Computed values

bare Ru(0001) surface, reaction Ru(EtCp)(dmpd) → C14H19Ru* + H* (by C-H scission; Ru(EtCp)(dmpd) = (2,4-dimethylpentadienyl)(ethylcyclopentadienyl)ruthenium) at a full inhibitor layer of pyridine (bound by pyridine → pyridine*; 2.5 per nm²), 1.57 nm² supercell, gas pressure 10 Pa | transition-state theory on rev-vdW-DF2//r2SCAN+rVV10 (remark: not checked against measurements; with estimated vibrations) | Arrhenius activation energy of the surface reaction starting from the adsorbed state at 250 °C 1.77 eV | log10 of the first-order rate constant for reaction of the adsorbed species, in s⁻¹, at 250 °C -3.1 | log10 of the backward rate constant (s⁻¹) at 250 °C 8.7 | decadic logarithm of the reaction probability per incident molecule at 250 °C -15.8
bare W(110) surface, reaction Hf(NMe2)4 → C8H23HfN4* + H* (by C-H scission; Hf(NMe2)4 = tetrakis(dimethylamido)hafnium) at a full inhibitor layer of 2,2,6,6-tetramethyl-3,5-heptanedione (enol) (bound by Hthd → C11H19O2* + ½ H2; 1.3 per nm²), less one molecule per cell,, 1.48 nm² supercell, gas pressure 10 Pa | transition-state theory on r2SCAN+rVV10 (remark: not checked against measurements; with estimated vibrations) | Arrhenius activation energy of the surface reaction starting from the adsorbed state at 250 °C 0.41 eV | log10(A / s⁻¹) for the reaction from the adsorbed state at 250 °C 13.1 | log10 of the first-order rate constant for reaction of the adsorbed species, in s⁻¹, at 250 °C 9.2 | log10 of the backward rate constant (s⁻¹) at 250 °C 1.2 | decadic logarithm of the reaction probability per incident molecule at 250 °C 0.0
amorphous HfO2 with 6.7 OH per nm², reaction O-H* + HfI4 → O-HfI3* + HI at a full inhibitor layer of trimethoxy(propyl)silane (bound by Si(nPr)(OMe)3 + H* → SiC5H13O2* + CH4O; 2.5 per nm²), 1.19 nm² cell, gas at 10 Pa | transition-state theory on optB88-vdW//r2SCAN+rVV10 (remark: not checked against measurements; an unconfirmed saddle; one patch of a glass that a learned potential made; with estimated vibrations) | Arrhenius activation energy of the surface reaction starting from the adsorbed state at 250 °C 1.06 eV | log10 of the first-order rate constant for reaction of the adsorbed species, in s⁻¹, at 250 °C 1.9 | log10 of the backward rate constant (s⁻¹) at 250 °C 1.0 | decadic logarithm of the reaction probability per incident molecule at 250 °C -9.8
amorphous SiO2 with 4.1 OH per nm², reaction O-H* + HfCl4 → O-HfCl3* + HCl at a full inhibitor layer of dichlorodimethylsilane (bound by SiMe2Cl2 + H* → SiC2H6Cl* + HCl; 2.8 per nm²), less one molecule per cell,, 1.45 nm² cell, gas at 10 Pa | transition-state theory on r2SCAN+rVV10 (remark: not checked against measurements; one patch of a glass that a learned potential made; the slab has a lower form; with estimated vibrations) | Arrhenius activation energy of the surface reaction starting from the adsorbed state at 250 °C 0.71 eV | log10(A / s⁻¹) for the reaction from the adsorbed state at 250 °C 13.1 | log10 of the first-order rate constant for reaction of the adsorbed species, in s⁻¹, at 250 °C 6.3 | log10 of the backward rate constant (s⁻¹) at 250 °C 12.0 | decadic logarithm of the reaction probability per incident molecule at 250 °C -2.6
bare Cu(111), reaction Hf(OtBu)4 → C16H35HfO4* + H* (by C-H scission; Hf(OtBu)4 = tetrakis(tert-butoxo)hafnium) at a full inhibitor layer of ethanol (bound by EtOH → C2H5O* + ½ H2; 4.7 per nm²), 1.48 nm² cell, gas at 10 Pa | transition-state theory on rev-vdW-DF2//r2SCAN+rVV10 (remark: not checked against measurements; an unconfirmed saddle; the inhibitors move aside, over an unknown barrier; with estimated vibrations) | Arrhenius activation energy of the surface reaction starting from the adsorbed state at 250 °C 1.64 eV | log10 of the first-order rate constant for reaction of the adsorbed species, in s⁻¹, at 250 °C -4.2 | log10 of the backward rate constant (s⁻¹) at 250 °C 8.9 | decadic logarithm of the reaction probability per incident molecule at 250 °C -19.1
bare Mo(110) surface, reaction Mo(CO)6 → Mo(CO)5* + CO* at a full inhibitor layer of pyridine (bound by pyridine → C5H4N* + ½ H2; 4.6 per nm²), less one molecule per cell,, 1.54 nm² supercell, gas pressure 10 Pa | transition-state theory on optB88-vdW//r2SCAN+rVV10 (remark: not checked against measurements; from a constrained structure, not a true saddle; the rate leaves out the wait in a deeper state, so may be far too fast; the top may be a constrained point on the way into the layer; with estimated vibrations) | Arrhenius activation energy of the surface reaction starting from the adsorbed state at 250 °C 0.26 eV | log10 of the first-order rate constant for reaction of the adsorbed species, in s⁻¹, at 250 °C 8.3 | log10 of the backward rate constant (s⁻¹) at 250 °C -2.7 | decadic logarithm of the reaction probability per incident molecule at 250 °C -3.7
β-Si3N4(0001) with 6.0 OH and 6.0 NH per nm², reaction O-H* + hexyne → O-(hexyne·H)* (hexyne = 3-hexyne), 1.50 nm² cell, gas at 10 Pa | transition-state theory on rev-vdW-DF2//r2SCAN+rVV10 (remark: this method missed its lab check on sticking probabilities; the slab has a lower form) | Arrhenius activation energy of the surface reaction starting from the adsorbed state at 250 °C 1.57 eV | log10 of the first-order rate constant for reaction of the adsorbed species, in s⁻¹, at 250 °C -2.6 | log10 of the backward rate constant (s⁻¹) at 250 °C -8.9 | decadic logarithm of the reaction probability per incident molecule at 250 °C -15.0
amorphous Al2O3 with 7.2×10¹⁴ OH/cm², reaction [C4H11O3Si]* + Mo(CO)6 → [C4H11O3Si]Mo(CO)5* + CO at a full inhibitor layer of butyltrihydroxysilane (bound by Si(nBu)(OH)3 + OH* → SiC4H11O3* + H2O; 3.6 per nm²), less one molecule per cell,, 1.11 nm² supercell, gas pressure 10 Pa | transition-state theory on rev-vdW-DF2//r2SCAN+rVV10 (remark: not checked against measurements; one patch of a glass that a learned potential made; the reference layer relaxed to a lower form; the slab has a lower form; with estimated vibrations) | Arrhenius activation energy of the surface reaction starting from the adsorbed state at 250 °C 1.42 eV | log10 of the first-order rate constant for reaction of the adsorbed species, in s⁻¹, at 250 °C -1.1 | log10 of the backward rate constant (s⁻¹) at 250 °C 7.7 | decadic logarithm of the reaction probability per incident molecule at 250 °C -13.0
bare TiN(100), reaction [C2H3O2]* + MoF6 → F* + [C2H3O2]MoF5* at a full inhibitor layer of acetic acid (bound by AcOH → C2H3O2* + ½ H2; 5.6 per nm²), less one molecule per cell,, 1.78 nm² cell, gas at 10 Pa | transition-state theory on rev-vdW-DF2//r2SCAN+rVV10 (remark: not checked against measurements; with estimated vibrations) | Arrhenius activation energy of the surface reaction starting from the adsorbed state at 400 °C 2.01 eV | log10 of the first-order rate constant for reaction of the adsorbed species, in s⁻¹, at 400 °C -1.8 | log10 of the gross forward rate per site in s⁻¹ at 400 °C, not corrected for the reverse reaction -1.8